Q: What does DD-PBE0 on HSE06 geometries give for a strontium–vacancy defect pair (Sr(Zr)–V(O)) in monoclinic ZrO2 in No. 14 (charge -1, spin 1/2, on the O site with 3 Zr at a mean 2.09 Å, about C1 symmetry, nucleus: Zr with 7 O at 2.04 to 2.29 Å, 3.53 Å from the atom with the most spin) (remark: hardly checked against measurements for such a metal; much of the isotropic part may be the PAW potential's error; the isotropic part is numerically unsure by about 3 MHz; the orbital term is left out, and may be large; the isotropic part lacks core polarization)?
A: The ⁹¹Zr Fermi contact term A_iso is -9.77 MHz.